DFT results

Task: estimate the r2SCAN+rVV10 result for initially bare monoclinic WO3(001), after adsorbing 3.7 HBr per nm² (1.08 nm² cell) (remark: from a provisional projection).
Answer: ICOHP(Br-W), mean for added Br bonded to 1 W -2.91 eV and mean ICOBI per Br–W bond, added Br with 1 W neighbors 0.53